First-principles data

monoclinic HfO2 (P21/c), Fe_i, charge +1, spin 3/2, about Ci symmetry, nucleus: O with 1 Fe at 2.01 Å and 3 Hf at 2.09 to 2.18 Å, 2.01 Å from the atom with the most spin, mean of 2 alike | HSE06 | isotropic ¹⁷O hyperfine constant A_iso: -9.84 MHz | anisotropic part b of the ¹⁷O hyperfine interaction (A∥ = a_iso + 2b): -1.91 MHz | ∫(ρ↑ − ρ↓) dV over the atom's Voronoi cell: 0.044 electrons | integrated s spin density inside the atomic PAW sphere: 0.003 electrons | spin-up minus spin-down p occupation in the atom's PAW sphere: 0.032 electrons
isolated slab with 5 metal-atom layers built from bulk ferroelectric Pca21 Hf0.5Zr0.5O2 in the (111) orientation, polar c axis, alternating Hf and Zr planes, 1×2 supercell, 1 F⁻ adsorbed on the positive surface and 1 O replaced by F on the negative surface per 91 Å² cell | r2SCAN+rVV10 (remark: not checked against measurements) | interplanar spacing of cation planes 1 and 2, indexed from the surface the polarization points toward: 2.956 Å | interplanar spacing of cation planes 2 and 3, indexed from the surface the polarization points toward: 2.953 Å | interplanar spacing of cation planes 3 and 4, indexed from the surface the polarization points toward: 2.956 Å | interplanar spacing of cation planes 4 and 5, indexed from the surface the polarization points toward: 2.943 Å
SiO2 (amorphous, 1.4 free OH/nm²), one impact of a neutral 15 eV Ar atom, incident along the normal, aimed at a point 0.1 Å from the middle of the widest gap between the top atoms, on a line that passes 0.78 Å from O 3.4 Å below the top and 1.48 Å from Si 3.7 Å below the top, slab at 0 K, depths below the host's highest atom, negative above it | r2SCAN molecular dynamics (remark: the total energy wasn't well conserved; one trajectory, not a mean; a learned potential made the glass) | projectile's kinetic energy 1.3 fs into the simulation: 15.03 eV | projectile's kinetic energy 8.8 fs into the simulation: 14.97 eV | projectile's kinetic energy 16.3 fs into the simulation: 14.65 eV | projectile's kinetic energy 23.8 fs into the simulation: 13.16 eV | projectile's kinetic energy 32.8 fs into the simulation: 7.70 eV | projectile's kinetic energy 46.3 fs into the simulation: 2.92 eV
diamond cubic Si, Pt_Si, charge +1, spin 1/2, about C3v symmetry, nucleus: Si with 4 Si at 2.35 to 2.37 Å, 6.04 Å from the atom with the most spin, mean of 3 alike | PBEsol on HSE06 geometries (remark: the isotropic part lacks core polarization) | isotropic HFCC of ²⁹Si: -21.8 MHz | ²⁹Si anisotropic HFCC A_aniso (A∥ = A_iso + 2A_aniso): -4.63 MHz
amorphous InGaZnO4 (cooled at 3 K/ps), Ga atom (bonded to 4 O; 2.95 Å from the defect) at an O vacancy holding two H (charge +2; as one H on metal and a hydroxyl; the missing O was bonded to 2 In and 1 Zn; nearest metals In at 2.1 Å, Zn at 2.1 Å, In at 2.2 Å, Ga at 2.9 Å and Zn at 3.4 Å) | r²SCAN (remark: such values missed their lab check; a learned potential made the glass) | nuclear quadrupole coupling constant C_Q of ⁷¹Ga: 16.6 MHz | η_Q: 0.54
3C-SiC, Au_Si, charge q = 0, 2S = 3 | HSE06 (remark: from a small supercell, whose images affect the defect strongly) | gold–carbon distance for the 4 closest carbon neighbors: 2.11 Å | longitudinal force constant Φ_L(Au–C) for the 4 C atoms nearest to Au: 6.8 eV/Å²
BH2OC(CH3)(CHC(CH3)(O)) adsorbed on the Ru(10-11) surface | r2SCAN+rVV10//rev-vdW-DF2 (remark: the same calculation in rev-vdW-DF2 missed its lab check on binding energies; some starts fell apart, so it may be short-lived) | adsorption free energy in the harmonic approximation at 200 °C and 10 Pa: -2.12 eV | adsorption free energy in the harmonic approximation at 300 °C and 10 Pa: -1.82 eV | adsorption free energy in the harmonic approximation at 400 °C and 10 Pa: -1.52 eV
alpha-Al2O3 (R-3c), interstitial Cl | DD-RSH-CAM (remark: this charge state isn't settled) | closest chlorine–oxygen distance, charge state +5: 1.48 Å | closest chlorine–oxygen distance, charge state +3: 1.73 Å
Mo (Im-3m), Mn_Mo | r²SCAN (remark: the same calculation in PBEsol missed its lab check) | isotropic elastic dipole (positive for lattice expansion): -3.1 eV
gaseous CoCl2(OH), name: dichloro(hydroxo)cobalt | binary-encounter-Bethe (BEB) theory on Hartree-Fock orbitals with an ωB97M-V threshold (remark: not checked against measurements; Hartree-Fock's electronic state may differ from DFT's) | σ_max (total electron-impact ionization): 10.0 Å² | incident electron energy at maximum ionization cross section: 80 eV
beta-Si3N4, Sb_N, charge q = +2, host site N (CN 3, d(N–Si) = 1.73 Å) | r²SCAN (remark: such values missed their lab check) | initial-state N 1s core-level binding energy shift relative to the pristine crystal for an atom 2.3 Å from the defect center: 2.99 eV | initial-state N 1s core-level binding energy shift relative to the pristine crystal for an atom 2.8 Å from the defect center: 1.98 eV | nitrogen 1s initial-state chemical shift in binding energy, referenced to the perfect lattice and averaged over the 3 atoms in the lower-valued of 2 distinct sets lying 3.0 Å from the centre of the defect: 0.99 eV | initial-state N 1s core-level binding energy shift relative to the pristine crystal, averaged over 3 atoms at 3.0 Å from the defect center (higher value of 2 inequivalent site types at that distance): 1.18 eV | N 1s ΔBE (initial state, defective minus perfect crystal, 3-atom average at 3.1 Å from the defect center): 1.17 eV
aqueous oxidation of the Si-Si bond of Si(OSiH3)3-SiH3 (a cluster model of silicon under its native oxide) by H2O2, one-step oxidation, [etchant] = 1 M, 3 extra explicit H2O | LC-ωPBE-D3(BJ)/SMD//B3LYP-D4 (remark: this method missed its lab check) | G_rel of the reactant complex (RC) at 25 °C, with the infinitely separated reactants set to zero: 40.3 kJ/mol | Gibbs energy of the transition state relative to the separated reactants (2 Si-O bonds form, Si-Si breaks, O-O breaks and 4 H transfers, 25 °C): 134.7 kJ/mol | product-complex free energy at 25 °C, referenced to the free reactants: -500.4 kJ/mol
gas-phase dissociative electron attachment e⁻ + GaMePh → GaPh + CH3⁻ | ωB97M-V//ωB97X-D3(BJ) (remark: not checked against measurements) | thermochemical reaction threshold ΔE(0 K): 1.31 eV
polar orthorhombic Hf0.5Zr0.5O2 (space group Pca2₁), (011) film, +2% epitaxial strain, one Hf16Zr16O64 SQS supercell | r2SCAN+rVV10 | average Bader charge of Hf: 2.73 e | average Bader charge of Zr: 2.69 e | average Bader charge of O: -1.36 e
a-GaZnO (Ga:Zn = 1:1), Ga atom (neighbours O at 1.79, 1.85 and 1.87 Å; nearest metal Ga at 2.60 Å; 1.61 Å from the defect) with the most spin in its sphere at an O vacancy (charge +1; the missing O was bonded to 3 Ga; nearest metals Ga at 1.6 Å, Ga at 1.9 Å, Ga at 2.7 Å, Zn at 3.2 Å and Zn at 3.2 Å) | LAK on r2SCAN geometries (remark: a learned potential made the glass; this form is never the stable one in HSE06) | local s spin magnetization inside the PAW sphere: 0.053 electrons | on-site p spin magnetisation within the PAW radius: 0.095 electrons | d component of the site-projected spin magnetisation (PAW sphere): 0.017 electrons
bare (110) face of tungsten, reaction [CHO2]* + Hf(NMe2)4 → NMe2* + [CHO2]Hf(NMe2)3* (Hf(NMe2)4 = tetrakis(dimethylamido)hafnium) at a full inhibitor layer of HCOOH (bound by HCOOH → CHO2* + ½ H2; 7.4 per nm²), less one molecule per cell,, slab cell with a surface area of 1.48 nm² | r2SCAN+rVV10 (remark: an unconfirmed saddle) | Hf–O distance between the reacting atoms in the transition state: 2.21 Å | Hf–N distance between the reacting atoms in the transition state: 2.25 Å | N–W distance between the reacting atoms in the transition state: 2.85 Å
amorphous InGaZnO_x (In/Ga/Zn molar ratio 2/1/1), O atom (bonded to 2 In and 1 Ga; 2.92 Å from the defect) at interstitial H (charge -1; as a hydroxyl; nearest metals Zn at 2.5 Å, Ga at 2.8 Å, In at 2.8 Å, In at 3.0 Å and In at 3.0 Å) | r²SCAN (remark: not checked against measurements; a learned potential made the glass; it may ionize in a larger cell; metals trap two of the electrons, and in HSE06 such forms are almost never as stable as charge +1; without the cell's charged background, about 0.2 eV higher per unit of positive charge; with the core hole its sign may differ) | O 1s XPS binding energy shift (initial-state approximation) referenced to the mean of all O sites in the defect-free film: -0.58 eV | initial-state O 1s core-level shift (CLS) from the same atom's binding energy in the pristine structure: -0.05 eV
gas-phase dissociative ionization e⁻ + ScCl3(NHMe2) → ScCl2(NHMe2)⁺ + Cl + 2 e⁻ | r2SCAN-D4//ωB97X-D3(BJ) (remark: not checked against measurements) | thermochemical reaction threshold ΔE(0 K): 11.31 eV
CCHC(O)CHCC* → CCHC(O)CHC* + C* on Rh(211) | harmonic transition-state theory on optB88-vdW//rev-vdW-DF2 (remark: the same calculation in rev-vdW-DF2 missed its lab check on barriers) | log10 k_fwd (s⁻¹) at 200 °C: 1.9 | log10 k_fwd (s⁻¹) at 300 °C: 3.9 | log10 k_fwd (s⁻¹) at 400 °C: 5.3 | log10 of the reverse rate constant in s⁻¹ at 300 °C, per site at unit coverages: -0.7
gas-phase reaction RuCp(allyl)(CO) → Ru(allyl)(CO) + Cp | PBE0-D3(BJ) (remark: not checked against measurements) | reaction enthalpy for bond cleavage at 298 K: 415.6 kJ/mol | reaction entropy ΔS_r (298 K, 1 bar): 227 J/(mol K)
CH3CH_ad → CH3C_ad + H_ad on Al-terminated γ-TiAl (110) | RPBE//rev-vdW-DF2 (remark: not checked against measurements) | reaction energy with each species adsorbed separately: -0.31 eV
an isolated pair of neutral B and Cu atoms, lowest electronic state found, relative to the separate atoms | scalar-relativistic Hartree-Fock (remark: not checked against measurements) | pair potential V(r) at r = 0.1 Å: 10240.6 eV | pair potential V(r) at r = 0.125 Å: 7124.5 eV | pair potential V(r) at r = 0.15 Å: 5174.2 eV | pair potential V(r) at r = 0.2 Å: 2942.5 eV | pair potential V(r) at r = 0.25 Å: 1803.6 eV | pair potential V(r) at r = 0.3 Å: 1179.5 eV
adsorbate-free Co (0001) facet, C atom (bonded to H and 2 C, and to Co of the surface; C-C 1.42 to 1.44 Å, C-surface Co 2.04 Å; one of 3 alike) of intact adsorbed aniline, at a coverage of 1.19/nm² | r2SCAN ΔSCF on r2SCAN+rVV10 geometries (remark: not checked against measurements) | C 1s CLS after adding the surface's pre-adsorption work function (ref. C in gas-phase aniline, bonded to H and 2 C, non-H neighbours at 1.39 and 1.40 Å): -0.38 eV | initial-state part of the C 1s shift (relative to C bonded to H and 2 C in gaseous aniline, 1.39 and 1.40 Å from its heavy neighbours, after adding the adsorbate-free surface's work function): 2.39 eV | final-state (screening) part of the C 1s shift (relative to C bonded to H and 2 C in gaseous aniline, 1.39 and 1.40 Å from its heavy neighbours, after adding the adsorbate-free surface's work function): -2.77 eV
LaF3 (0001) surface, reaction La* + 3 F* + Zn(C2H5)2(g) → La vacancy + LaF2(C2H5)(g) + ZnF(C2H5)(g) at a top La atom (originally bonded to 9 F), A = 1.33 nm² per surface cell | HSE06-D3(BJ)//r2SCAN+rVV10 (remark: r2SCAN+rVV10 missed its lab check on which materials etch) | overall reaction energy, normalised to the number of atoms removed: 7.34 eV